Calculated properties

Calculations on an O atom (bonded to 1 Ga and 2 Zn; 3.58 Å from the defect) at interstitial H (charge +1; as a hydroxyl; nearest metals Zn at 2.5 Å, Zn at 2.5 Å, In at 2.8 Å, Zn at 3.4 Å and In at 3.5 Å) in low-density a-InGaZnO4 (ρ = 5.53 g/cm³) with r²SCAN (remark: not checked against measurements; a learned potential made the glass; without the cell's charged background, about 0.2 eV higher per unit of positive charge; with the core hole its sign may differ) yield an initial-state O 1s core-level binding energy shift relative to the O average in the defect-free film of 0.33 eV and an initial-state O 1s core-level shift (CLS) from the same atom's binding energy in the pristine structure of 0.24 eV.